Computed values

compound	space group	theory	heat of formation [eV per atom]
ordered Al0.75Ga0.25P0.75Sb0.25	#38	DFT-r2SCAN	-0.5